Computed values

Within r2SCAN+rVV10, the etch step CF4(g) → CF (on 3 Ta) + 3 F (each on 3 Ta) (CF4 breaking its C-F bond) on bare Ta(110) (1.23 nm² cell) is found to have a ZPE(TS) − ZPE(adsorbed state) of -0.07 eV, a ZPE(TS) − ZPE(separated reactants) of -0.06 eV, a ZPE correction to the adsorption energy before reaction of 0.01 eV and a zero-point correction to ΔE_r, infinitely separated reactants to product of -0.16 eV.

gaseous SnHCl3 (name: trichlorohydridotin) was studied in binary-encounter-Bethe (BEB) theory on G0W0 levels//ωB97X-D3(BJ) (remark: not checked against measurements), where its Maxwellian electron-impact ionization rate coefficient at T_e = 2 eV equals 2.2e-16 m³/s, its Maxwellian electron-impact ionization rate coefficient at T_e = 3 eV equals 2.3e-15 m³/s, its Maxwellian electron-impact ionization rate coefficient at T_e = 5 eV equals 1.8e-14 m³/s and its Maxwellian electron-impact ionization rate coefficient at T_e = 10 eV equals 9.9e-14 m³/s.

Within BEEF-vdW + harmonic transition-state theory on rescaled rev-vdW-DF2 geometries and vibrations, F in-diffusion at θ-CuAl2(001) (Al termination) (F coverage 9.6 nm⁻² (7 per cell), least strongly bound atom, lowest-energy subsurface site at depth ≤ 2.15 Å → lowest-energy site at depth 2.15–5 Å, others stay on the surface) (remark: not checked against measurements; the layer reconstructs the surface, and other reconstructions may be lower; a whole plane shifted sideways, so it may depend on the slab's size; metastable, as a structure with a displaced host atom lies lower; a lower minimum on the outer side makes the barrier from there higher; the saddle leads to a state with a displaced host atom) is found to have a log10 k (k in s⁻¹) at 200 °C of 6.6, a log10 k (k in s⁻¹) at 300 °C of 7.7 and a log10 k (k in s⁻¹) at 400 °C of 8.5.

Within DFT-PBEsol, perovskite KTaO3 with 6 Nb for Ta in 8 formula units (one quasi-random cell, stress-free) (remark: not checked against measurements) is found to have an E − 0.25 E(perovskite KTaO3) − 0.75 E(perovskite KNbO3) of 4.6 meV per formula unit.

Within HSE06 ΔSCF on r2SCAN+rVV10 geometries, a surface O atom (bonded to Si, and to N of the adsorbate; 1.6 Å below the adsorbate-free surface's top heavy atom) beside adsorbed atomic N on amorphous SiO2 with 4.1 Si-CH3 per nm² (coverage 0.69 per nm²) (remark: its lab check passed, but had no case like this; one small patch, and a learned potential made the glass; at best metastable, as a reacted form is lower; a bond of the surface opens) is found to have a binding energy E_b of the oxygen 1s level with respect to the vacuum level of the surface without adsorbates (calibrated to one measured line) of 538.01 eV and an E_B(O 1s) − E_B(substrate O 1s) of 0.73 eV.

Within B3LYP-D4/C-PCM with no outer waters, aqueous [NiCl(H2O)5]²⁺ (octahedral, doublet) (remark: spin-contaminated) is found to have a Ni–Cl bond distance of 2.181 Å, a shortest bond distance between nickel and an aqua ligand of 1.943 Å and a longest Ni–water bond distance of 2.040 Å.

Within DFT (r2SCAN), Si3Ge (P-4m2) doped with thallium to 3.8×10²⁰ cm⁻³ (1.04% of the silicon sites) (chemically ordered alloy, neutral supercell dopants, site coordinated by 2 Si + 2 Ge, host r2SCAN lattice constants, mm2 site symmetry) (remark: not checked against measurements; another form is close in energy, and other methods may prefer it) is found to have a spin-orbit-induced change in the band-filling energy E_v − E_F of the undoped host at equivalent rigid-band hole doping of 0.036 eV.

Within hybrid DFT (HSE06), a C_3≡B configuration, B substituting for the dangling-bond Si, near the Al2O3/4H-SiC(0001) interface (0.9 Å inside 4H-SiC from interface 1, Al2O3/4H-SiC on the (0001) Si face) (remark: one site in one model) is found to have a M_tot (spin) for charge state 0 of 0.00 μB, a B–C bond length, the shortest bond of the B atom, in charge state 0 of 1.633 Å and a net atomic charge on the B atom from IAO population analysis, charge state 0 of 0.25 e.

an isolated slab with 6 metal-atom layers built from bulk P42/nmc ZrO2 in the (101) orientation (hkl with respect to a = 3.6 Å, b = 3.6 Å, c = 5.2 Å, both faces with 2 adsorbed H2O, 2 Gd on Zr sites and 1 O vacancy per 45 Å² supercell, dopants at the film centre) was studied in r2SCAN+rVV10 (remark: not checked against measurements; sensitive to the arrangement of H; the k-mesh can miss a band edge; 4f levels left out), where its ionisation energy on the higher-vacuum-level side equals 6.88 eV, its ionization energy (IE) on the side with the lower vacuum energy equals 6.50 eV, its electron affinity (EA) at the higher-vacuum-level face equals 2.67 eV, its electron affinity of the surface with the lower vacuum level equals 2.29 eV and its theoretical bandgap energy (counting any surface states) equals 4.2 eV.

Ge on P's site in zinc-blende InP (space group F-43m) (net spin 1 μB at charge 0 and 0 μB at charge -1) was studied in hybrid DFT (HSE06) (remark: from an extrapolated curve; such barriers missed their lab check, and real ones can be far lower), where its Marcus barrier for conduction-band electron capture by the 0 charge state equals 1.09 eV, its classical barrier to hole trapping by the defect in charge state -1, from configuration-coordinate curves equals 0.04 eV and its Marcus hole-capture barrier, q = -1 equals 0.01 eV.

Within HSE06 on r2SCAN geometries, the recoil ejection of SiH from the surface of Si0.5Ge0.5(100)-(2×1) with one H on each dimer atom, then O added at 0.8 per nm² (kick along the outward normal to the group SiH as a whole, which has 1 Si-Si, 1 Si-Ge and 1 Si-O bonds to the surface and whose Si lies 1.38 Å below the highest atom, 1.22 nm² cell at 0 K) (remark: not checked against measurements) is found to have a frozen-fragment dissociation energy for loss of neutral SiH of 8.44 eV.

The point defect B_In in IGZO (ZnInGaO4) (space group R3m) (ordered supercell, q = +3, 1 unpaired electron, off-site B) was studied in DFT (r2SCAN), where its smallest eigenvalue of the on-site force-constant matrix of B equals 21.8 eV/Å², its on-site IFC of B (intermediate axis) equals 24.1 eV/Å² and its B self-force constant along the stiffest principal axis equals 27.9 eV/Å².

Within hybrid DFT (HSE06), a nearest-neighbor F_O–Zn_Al pair in alpha-aluminium oxide (charge -1, spin 1/2, about C1 symmetry, nucleus: Al with 5 O at 1.83 to 2.00 Å, 3.27 Å from the atom with the most spin) (remark: this charge is never the stable one; the sign means little, as η is near 1) is found to have a ²⁷Al C_Q of -3.15 MHz and a quadrupole asymmetry parameter of 0.98.

Sn migration by the vacancy mechanism in Au (space group Fm-3m) (path: the lowest for long-range travel, on Au's site, paired with a vacancy of Au) was studied in DFT (r2SCAN) (remark: a rival form or path lies close; the same calculation in PBEsol missed its lab check), where its migration volume ΔV_m = ∂E_m/∂P equals 2.9 Å3, its dE_m/dε for in-plane biaxial strain, (111) plane (ε > 0 in tension, min. over orientations) equals -23 meV/%, its rate of change of the diffusion barrier with equibiaxial tensile strain in the (111) plane, highest value over orientations equals 0 meV/%, its smallest signed change in migration barrier per unit tensile strain over all orientations, uniaxial stress along [100] equals -41 meV/% and its (∂E_m/∂ε)_max over orientations, uniaxial stress along [100], tension positive equals 18 meV/%.

Within rev-vdW-DF2, the reaction Hf(CH3O)(MeCp)2(NH3)* → Hf(CH3OH)(MeCp)2(NH2)* on Hf/N-terminated HfN(100) (remark: this method puts whole depositions too far uphill) is found to have a reaction energy E_rxn, non-interacting separate adsorbates of 0.46 eV.

A nearest-neighbor Sr_Hf–Ta_Hf pair in monoclinic hafnium dioxide (space group P21/c) (charge -2, spin 1/2, about C1 symmetry, nucleus: O with 3 Hf at 2.06 to 2.33 Å and 1 Ta at 2.29 Å, 2.29 Å from the atom with the most spin) was studied in PBEsol on HSE06 geometries, where its isotropic part of the ¹⁷O hyperfine tensor equals 0.53 MHz, its uniaxial hyperfine constant b of the oxygen-17 nucleus (A∥ = a + 2b) equals -3.45 MHz and its local spin population from Voronoi analysis equals 0.040 electrons.

An O atom (bonded to 2 In and 1 Zn; 3.56 Å from the defect) at an O vacancy (charge 0; the missing O was bonded to 3 In; nearest metals In at 2.1 Å, In at 2.2 Å, In at 2.8 Å, In at 3.6 Å and In at 3.6 Å) in amorphous InGaZnO_x (In/Ga/Zn molar ratio 10/1/1) was studied in LAK on r2SCAN geometries (remark: such values missed their lab check; a learned potential made the glass; it may ionize in a larger cell; includes a lasting rearrangement of the glass), where its ¹⁷O quadrupolar coupling constant C_Q equals 4.29 MHz.

An ordered monolayer of the phosphonic acid C8H19O3P (R-PO(OH)2 → RPO3H* + H*, R = octyl, H* on a surface anion) on bare MgO(100) (4.55 molecules per nm², 2 per cell) was studied in BEEF-vdW on rev-vdW-DF2 geometries (remark: not checked against measurements; protons moved, so the layer isn't quite the equation's product; the molecules pull a cation off the surface, and may etch it), where its grafting energy per molecule from the vapour onto the ungrafted surface (favourable when negative) equals -2.63 eV.

a free-standing (001) slab of polar orthorhombic (Pca21) ZrO2 with 6 cation layers (polar c axis, 1×2 cell, 2 OH⁻ on the P+ face and 2 H⁺ on the P− face, 1 Zn_Zr + 1 V_O per 53 Å² cell, Zn in the outermost cation layer of the P− face) was studied in one-shot HSE06 on r2SCAN+rVV10 orbitals and geometries (remark: not checked against measurements; sensitive to the arrangement of H; the k-mesh can miss a band edge), where its ionization energy I at the face with positive polarization charge equals 7.38 eV, its ionisation energy I of the surface with negative bound charge equals 7.37 eV, its E_vac − E_CBM at the positive polar face equals 2.23 eV, its electron affinity of the negative polar surface equals 2.22 eV and its theoretical bandgap energy (counting any surface states) equals 5.2 eV.

Within harmonic transition-state theory on optB88-vdW//rev-vdW-DF2, the reaction Ir(MeCp)(cod)* → Ir(cyclo[CCH2CH2CHCHCH2CH2CH])(MeCp)* + H* on Ir(111) precovered with 7.4 O per nm² (1.61 nm² cell, cod: 1,5-cyclooctadiene) (remark: the same calculation in rev-vdW-DF2 missed its lab check on clean surfaces' barriers; any barrier to entering the layer is left out; may be too fast, as any rise to the separated fragments isn't counted) is found to have a log10(s_r) at 300 °C, with s_r the reactive sticking coefficient without blocking by the layer of -3.2.

Within LAK on r2SCAN geometries, a Ga atom (bonded to 5 O; 3.86 Å from the defect) at an O vacancy (charge +2; the missing O was bonded to 2 Ga and 1 Zn; nearest metals Zn at 1.8 Å, Ga at 2.0 Å, Ga at 2.4 Å, Ga at 3.0 Å and Zn at 3.2 Å) in amorphous gallium-zinc oxide (1:1 Ga:Zn) (remark: such values missed their lab check; a learned potential made the glass) is found to have a ⁷¹Ga quadrupolar coupling constant C_Q of 17.8 MHz.

Within hybrid DFT (HSE06), a nearest-neighbor B_Al–H_i pair in w-aluminium nitride (charge 0, spin 1/2, about Cs symmetry, nucleus: Al with 4 N at 1.89 to 1.93 Å, 3.13 Å from the atom with the most spin, mean of 2 alike) (remark: this charge is never the stable one; the isotropic part lacks core polarization) is found to have a principal ²⁷Al hyperfine coupling of smallest magnitude of 18.2 MHz, an intermediate-magnitude principal value of the ²⁷Al hyperfine tensor of 18.8 MHz and a ²⁷Al principal hyperfine constant A_ii (largest in magnitude) of 22.8 MHz.

A nearest-neighbor Ta_Hf–Y_Zr pair in hafnium zirconate (HfZrO4) (space group Pc) (polar orthorhombic phase, Hf and Zr in alternate (001) planes, charge -1, spin 1/2, about C1 symmetry, nucleus: Ta with 7 O at 1.95 to 2.29 Å, part of the defect and with the most spin) was studied in r2SCAN on HSE06 geometries (remark: transition-metal guests' couplings missed their lab check; the orbital term is left out, and may be large; the isotropic part lacks core polarization; in a test radical the isotropic part was over 25% off the all-electron value), where its ¹⁸¹Ta anisotropic hyperfine parameter b (A∥ = a + 2b) equals -58.5 MHz.

the reactant complex of the gas-phase oxidative addition Rh(EtCp)(CO) + HF → RhH(EtCp)F(CO) (singlet) was studied in ωB97X-D3(BJ), where its F–H separation for the bond that undergoes scission in the reaction equals 0.94 Å, its F-H MBO (bond broken on reaction) equals 0.92, its d(Rh–F) for the bond formed by the reaction equals 2.37 Å, its Mayer bond order (MBO) of the Rh–F bond created during the reaction equals 0.17, its d(Rh–H) for the bond formed by the reaction equals 2.57 Å and its Mayer bond order (MBO) of the Rh–H bond created during the reaction equals 0.00.